First-principles data

Formula  Symmetry  System  Functional  Remark  Result
Mg3Nb6O11  P-3m1  yttrium-for-magnesium substitution (Y(Mg)) (6-fold site), 1 in 6  DFT-r2SCAN  -  ΔE_sub -0.22 eV
A15 Zr3Au  Pm-3n  indium-for-gold substitution (In(Au)), 1 in 8  DFT-r2SCAN  -  ΔE_sub 0.32 eV
(11-20) CsRbY2Se4 surface  P-6m2  8.4 Å film  DFT-r2SCAN  -  conduction band minimum below the vacuum level 1.98 eV
Ru3CoNi2  Cm  -  DFT-r2SCAN  -  electronic DOS in a window of about ±0.2 eV centered on the Fermi energy 1.004 states/eV per atom
BaIr2Sn2  Cmme  -  DFT (LDA)  -  electronic DOS in a window of about ±0.4 eV centered on the Fermi energy 0.618 states/eV per atom
Mn2Pd3AgAu5  Cm  -  DFT-HSE06  -  electronic DOS in a window of about ±0.4 eV centered on the Fermi energy 0.269 states/eV per atom; spin polarization ratio near the Fermi energy -14.41 %; highest spin magnetic moment among all atomic sites 4.500 Bohr magnetons
LuScNi2Ga4  Amm2  -  DFT-r2SCAN  -  aggregate shear-wave velocity V_S 2.884 km s⁻¹; Debye temperature (elastic) 380.4 K
(101) ScHf4Rh5 surface  P4/mmm  6.3 Å film  DFT-r2SCAN  -  specific surface energy 2.20 J m-2
Ag3Cu2InSn2  Pm  gold-for-silver substitution (Au(Ag)) (next to 2 Ag, 4 Cu, 2 In and 3 Sn), 1 in 12  r2SCAN+D3(BJ)-ATM+SOC  -  electronic DOS in a window of about ±0.4 eV centered on the Fermi energy 0.308 states/eV per atom
Cr4Ru8Be3Sn  Pm-3m  -  DFT-PBEsol  -  electronic DOS in a window of about ±0.4 eV centered on the Fermi energy 0.788 states/eV per atom; spin polarization ratio near the Fermi energy 43.47 %; highest spin magnetic moment among all atomic sites 1.031 Bohr magnetons; magneto-crystalline anisotropy energy per atom (positive values indicate an easy axis) 0.000 meV atom⁻¹; K_u 0.000 MJ/m³; element-resolved orbital moment for the most magnetic element 0.005 Bohr magnetons
(100) SrInP surface  P4/nmm  10.7 Å film  TM  -  work function 3.55 eV
Co3Si  P63/mmc  zinc-for-silicon substitution (Zn(Si)), 1 in 6  DFT-r2SCAN  doubtful: the cells may be in different spin or electronic states, so their differences needn't come from the stated change  electronic DOS in a window of about ±0.4 eV centered on the Fermi energy 0.945 states/eV per atom
AuCu7Sn8  P2/m  bismuth-for-tin substitution (Bi(Sn)) (site 3 of 3), 1 in 16  DFT-r2SCAN  -  electronic DOS in a window of about ±0.4 eV centered on the Fermi energy 0.323 states/eV per atom
In2SeS  P63mc  neutral sulfur self-interstitial (S(i)), 48-atom cell, from the pure elements  PET-OMat-S+D3(BJ) (machine-learned potential)  -  formation enthalpy 1.39 eV
Au3Ag2Sn2  C2/m  -  DFT-PBEsol  -  a 10.20 angstrom; b 4.101 angstrom; unit-cell parameter c 6.562 angstrom; crystallographic density D_x 13.01 g/cc; average nearest-neighbor distance 2.813 angstrom; conventional-cell β 103.8 degrees
V5CrPd2  P-4m2  -  DFT-PBEsol  -  crystallographic density D_x 8.148 g/cc; average nearest-neighbor distance 2.430 angstrom; a 4.734 angstrom; unit-cell parameter c 4.726 angstrom; V–neighbour distance averaged over the 14 closest atoms 2.750 angstrom; Cr–neighbour distance averaged over the 14 closest atoms 2.747 angstrom